Calculated properties

LDA predicts that a neutral Zn vacancy (VZn) in tetragonal Mg4Rh5Zn in P4/mmm (40-atom cell, from the pure elements) (remark: doubtful: it includes the strain energy of another functional's geometry) has a formation energy of 3.57 eV. r2SCAN predicts that a neutral Mn vacancy (VMn) in tetragonal MnNi2Zn in P4/mmm (32-atom cell, from the pure elements) has a formation energy of 2.41 eV. r2SCAN predicts that a neutral Ni vacancy (VNi) in orthorhombic Al3Co2Ni2Pt in Cmmm (32-atom cell, from the pure elements) has a formation energy of 0.59 eV. r²SCAN+rVV10 gives a neutral Sr vacancy (VSr) in monoclinic O8Ru3Sr2 in C2/m (26-atom cell, from the pure elements) (remark: doubtful: it includes the strain energy of another functional's geometry) a formation energy of 7.26 eV. rVV10 predicts that neutral interstitial Se (Se_{i}) in monoclinic Pd3PtSe8 in C2/m (36-atom cell, from the pure elements) (remark: doubtful: the cell, or its vacuum, may be too small for this result) has a formation energy of 1.68 eV. HSE06 gives a neutral Pd vacancy in Zr3PdZn2 in P4/mmm (24-atom cell, from the pure elements) (remark: doubtful: it includes the strain energy of another functional's geometry) a formation energy of 2.48 eV. HSE06 gives a neutral Zn vacancy (VZn) (site 1 of 2) in tetragonal HfIr4TiZn2 in P4/mmm (32-atom cell, from the pure elements) (remark: doubtful: it includes the strain energy of another functional's geometry) a formation energy of 2.70 eV. LDA gives a neutral Ca-on-In antisite defect (CaIn) in hexagonal CaGeIn in P63/mmc (36-atom cell, from the pure elements) (remark: doubtful: it includes the strain energy of another functional's geometry) a formation energy of 0.21 eV. r2SCAN predicts that a neutral Zr vacancy in Zr2PtPdAl2 in P-6m2 (36-atom cell, from the pure elements) has a formation energy of 1.86 eV. r2SCAN gives a neutral Mo-on-W antisite defect (MoW) (site 3 of 3) in orthorhombic MoW in Amm2 (36-atom cell, Mo-rich) a formation energy of 0.00 eV. mBEEF predicts that a neutral Ta vacancy (VTa) in monoclinic Li3O4Ta in C2/m (48-atom cell, from the pure elements) (remark: doubtful: it includes the strain energy of another functional's geometry) has a formation energy of 16.09 eV. PET-OMAD-S (machine-learned potential) gives a neutral N vacancy (Vac_{N}) (next to 3 Ti and 3 V) in rhombohedral Hf2N5Ti2V in R-3m (40-atom cell, from the pure elements) a formation energy of 1.97 eV. PBEsol predicts that a neutral Pt-on-Y antisite in YPtAuIn in F-43m (32-atom cell, from the pure elements) has a formation energy of 2.73 eV. SOGGA11 gives a neutral P-on-In antisite defect (PIn) (site 1 of 3) in orthorhombic GaIn7P8 in Fmm2 (32-atom cell, from the pure elements) a formation energy of 2.11 eV. AM05 gives a neutral Al vacancy (VAl) in trigonal Al2BaMgZn2 in P-3m1 (24-atom cell, from the pure elements) (remark: doubtful: it includes the strain energy of another functional's geometry) a formation energy of 0.78 eV. PET-OMat-S (machine-learned potential) predicts that a neutral Al-on-Ir antisite in IrCu2Al3 in P4/mmm (24-atom cell, from the pure elements) has a formation energy of 2.49 eV. PBEsol gives a neutral Fe vacancy (VFe) (14-fold site) in tetragonal AlCoFe4 in P4/mmm (24-atom cell, from the pure elements) a formation energy of 1.12 eV. LDA predicts that a neutral O interstitial (O_{i}) in hexagonal CuF3 in P6322 (24-atom cell, Cu-rich) (remark: doubtful: it includes the strain energy of another functional's geometry) has a formation energy of 1.57 eV. HSE06 predicts that a neutral N interstitial (N_{i}) in cubic CMg2Sc6 in Fm-3m (36-atom cell, from the pure elements) (remark: doubtful: it includes the strain energy of another functional's geometry) has a formation energy of -4.22 eV. PBEsol predicts that a neutral In vacancy in Mg2CuInSe4 in Cm (32-atom cell, from the pure elements) has a formation energy of 2.94 eV. HSE06 gives a neutral Al-on-Eu antisite defect (AlEu) in trigonal Al2EuGe2 in P-3m1 (30-atom cell, from the pure elements) (remark: doubtful: it includes the strain energy of another functional's geometry) a formation energy of 3.22 eV. SevenNet-0 (machine-learned potential) predicts that a neutral Ge vacancy (VGe) in tetragonal AlCo2Ge in P4/mmm (32-atom cell, from the pure elements) (remark: doubtful: it relaxed to a cell whose proportions differ from the given one's by over 8%) has a formation energy of 1.02 eV. r²SCAN+rVV10 predicts that a neutral Cs vacancy (VCs) in rhombohedral Cs3PS3 in R3m (28-atom cell, from the pure elements) has a formation energy of 2.74 eV. vdW-DF3-opt1 gives a neutral C interstitial (C_{i}) in orthorhombic Al3Hf2Zr2 in Cmmm (28-atom cell, from the pure elements) (remark: doubtful: it includes the strain energy of another functional's geometry) a formation energy of 1.01 eV.